First-principles data

DFT-r2SCAN run on Al3Mo12Si (space group Pmmm, No. 47) finished: calculated density = 8.73 g/cm3, formation energy with respect to competing phases = -3 meV/atom, cohesive energy Ec = 5.47 eV atom⁻¹, N(EF) = 0.50 per eV per atom
DFT-PBE run on CsNi2Cu2Se2 (space group Cmmm) finished: calculated density = 6.31 g/cm3, formation energy with respect to competing phases = 75 meV/atom, cohesive energy Ec = 3.57 eV atom⁻¹, N(EF) = 0.53 per eV per atom
rev-vdW-DF2 run on 1T-SSeTi finished: calculated density = 4.35 g/cm3, N(EF) = 0.221 per eV per atom
DFT-r2SCAN run on Cu3Se4V (space group P-43m, No. 215) finished: calculated density = 5.32 g/cm3, formation energy with respect to competing phases = -126 meV/atom, cohesive energy Ec = 3.88 eV atom⁻¹